Formula  Space group  System  Theory  Remark  Result
isolated Rh adatom at an Cu-alloyed A-type step edge on Rh(111) (Cu in alternate edge sites)  -  -  transition-state theory on PBEsol  the same calculation in r2SCAN+rVV10 missed its lab check on barriers; the added element's arrangement is assumed  hopping rate per path along the step edge, at its foot, at 25 °C 0.0043 s⁻¹; hopping rate per path along the step edge, at its foot, at 100 °C 4.6 s⁻¹; hopping rate per path along the step edge, at its foot, at 250 °C 13000 s⁻¹; hopping rate per path along the step edge, at its foot, at 400 °C 1.1e+06 s⁻¹
hydroxylated monoclinic HfO2(001), with 7.6 bridging OH per nm², after replacing 1.9 OH per nm² by F  -  1.05 nm² cell  r2SCAN+rVV10  -  shift of the vacuum level from the unmodified surface, relative to the potential deep in the slab 0.34 eV
1T-Ta2CS2  P-3m1, #164  geometry optimized at the r²SCAN level  HSE06 + Boltzmann transport with a constant mean free path  the same calculation in r2SCAN missed its lab check; without dispersion, so weakly bound layers or chains may lie too far apart; the mean Hall coefficient's sign depends on the scattering that is assumed; so anisotropic that a polycrystal's value can lie far from the mean; numerically unsure, as it hardly conducts in one direction  ordinary low-field Hall coefficient R_H for B ∥ a at 295 K (negative for electrons) -4.07 ×10⁻¹⁰ m³/C; low-field ordinary Hall coeff. (295 K, B ∥ c, n-type negative) -2.29 ×10⁻¹⁰ m³/C; ordinary R_H at 295 K (low-field limit, directional average, negative if electron-like) -3.48 ×10⁻¹⁰ m³/C
Si(100)-(2×1) surface with one NH2 and one H per dimer and all NH2 groups aligned on one side of the row  -  reaction NH2* + aniline → NHPh* + NH3, at a gas pressure of 10 Pa, in a 1.18 nm² simulation cell  transition-state theory on HSE06-D3(BJ)//r2SCAN+rVV10  r2SCAN+rVV10 missed its lab check on sticking probabilities; with estimated vibrations  log₁₀ of the net reaction rate per surface site (s⁻¹) at 150 °C, side reactions ignored -10.1; log₁₀ of the net reaction rate per surface site (s⁻¹) at 250 °C, side reactions ignored -8.4; log₁₀ of the net reaction rate per surface site (s⁻¹) at 350 °C, side reactions ignored -7.3; log₁₀ of the net reaction rate per surface site (s⁻¹) at 450 °C, side reactions ignored -6.4
β-ZrF4 (100) surface  -  reaction Zr* + 4 F* + 2 SiCl4(g) → Zr vacancy + ZrF2Cl2(g) + 2 SiFCl3(g) at a top Zr atom (originally bonded to 6 F), A = 1.54 nm² per surface cell  ωB97M-V//r2SCAN+rVV10  r2SCAN+rVV10 missed its lab check on which materials etch  overall reaction energy, normalised to the number of atoms removed 2.88 eV
amorphous 3:2:1 indium-gallium-zinc oxide  -  Zn atom (bonded to 5 O at 1.93 to 2.18 Å), quenched sample no. 2, free of defects  HSE06 on r2SCAN geometries  such values missed their lab check; a learned potential made the glass  ⁶⁷Zn C_Q 25.8 MHz
bare Ru(0001)  -  reaction Hf(NEtMe)4 → C12H31HfN4* + H* (by C-H scission; Hf(NEtMe)4 = tetrakis(ethylmethylamido)hafnium) at a full inhibitor layer of acetylacetone (enol) (bound by Hacac → C5H7O2* + ½ H2; 2.5 per nm²), less one molecule per cell,, 1.57 nm² cell  r2SCAN+rVV10  -  C–H distance between the reacting atoms in the transition state 1.74 Å; H–Ru distance between the reacting atoms in the transition state 1.95 Å; C–Ru distance between the reacting atoms in the transition state 3.02 Å
Al2O3 on As-terminated GaAs(001)  -  As atom (bonded to 4 Ga at 2.45 to 2.46 Å; 9.4 Å into the GaAs from the interface) in a stack  r2SCAN ΔSCF on HSE06 geometries  atoms' shifts narrowly missed their lab check; one small model of the interface  As 3d binding energy shift relative to the average inside the GaAs layer 0.00 eV
oxygen vacancy, amorphous InGaZnO4, 3 K/ps cooling  -  168-atom model no. 5, E_F = E_CBM, chemical potential from ½O2  HSE06 (relaxed in HSE06)  a learned potential made the glass; not checked against measurements  formation energy E^f[X^q] of the lowest-energy site, q = +2 2.23 eV; formation energy E^f[X^q] of the lowest-energy site, q = 0 2.58 eV
CuAl2  I4/mcm, #140  free-standing (110) nanofilm (thickness 1.84 nm), 17-layer slab, Al-terminated on both sides, outermost Al–Al interlayer spacing 1.35 Å before relaxation, ordered H adlayer on the top surface at 4.9 atoms/nm²  RPBE on rescaled r2SCAN geometries  this method missed its lab check on elements' work functions  (Φ_top + Φ_bottom)/2 4.23 eV
RuO(OH)(ads) → RuO(ads) + OH(ads) on RuAl(100) with Al termination  -  -  rev-vdW-DF2  this method puts whole depositions too far uphill  ΔE_rxn (species adsorbed separately) 0.05 eV
the reaction AlH2Cl* → AlHCl* + H* on Cu(111)  -  -  RPBE//rev-vdW-DF2  this method puts whole depositions too far uphill  ΔE_rxn (species adsorbed separately) -0.13 eV
theta-Al2O3  -  V_Al, lowest-energy configuration for each charge state  DFT (r2SCAN)  a doubtful state; not checked against measurements  V_rel (q = -3, E_F = VBM) -0.7 Å3; relaxation volume of the defect with charge -3, electron chemical potential at the CBM -22.3 Å3; biaxial strain coefficient of the formation energy ((001) plane, tensile strain positive) in charge state -3, Fermi energy at the valence-band maximum 205 meV/%; formation energy strain slope, uniaxial tension ∥ [100], q = -3, E_F − E_VBM = 0 -33 meV/%
amorphous 2:2:1 indium-gallium-zinc oxide  -  Zn atom (bonded to 5 O; 3.37 Å from the defect) at interstitial H (charge -1; as H on metal; nearest metals In at 1.9 Å, In at 2.0 Å, Ga at 2.8 Å, Ga at 3.0 Å and In at 3.3 Å)  LAK on r2SCAN geometries  such values missed their lab check; a learned potential made the glass; usually not the lowest form at this charge  ⁶⁷Zn C_Q 18.9 MHz
gaseous YO  -  name: yttrium monoxide  binary-encounter-Bethe (BEB) theory on Hartree-Fock orbitals with an ωB97M-V threshold  not checked against measurements; Hartree-Fock's electronic state may differ from DFT's  σ_ion (total, electron impact, 50 eV) 7.07 Å²; σ_ion (total, electron impact, 70 eV) 7.08 Å²; σ_ion (total, electron impact, 100 eV) 6.70 Å²; σ_ion (total, electron impact, 200 eV) 5.22 Å²; σ_ion (total, electron impact, 500 eV) 3.06 Å²; σ_ion (total, electron impact, 1000 eV) 1.86 Å²
the gas-phase reaction Ru(EtCp)(dmpd) + H2 → Ru(EtCp)H + Hdmpd  -  dmpd: 2,4-dimethylpentadienyl  transition-state theory on CCSD(T)//PBE0-D3(BJ)  not checked against measurements; the saddle lies below the separated products; oxidative addition wasn't searched  log10 of the pseudo-first-order rate constant in s⁻¹ at 100 Pa of co-reactant and 200 °C -19.7; log10 of the pseudo-first-order rate constant in s⁻¹ at 100 Pa of co-reactant and 300 °C -14.3; log10 of the pseudo-first-order rate constant in s⁻¹ at 100 Pa of co-reactant and 400 °C -11.6